First-principles data

When Sc5NSe5 (space group C2/m) is calculated with GGA-PBEsol, the theoretical band gap is 0.00 eV.

When ordered Mg0.5Hg0.5S (space group I-42d, #122) is calculated with HSE, the theoretical band gap is 2.30 eV.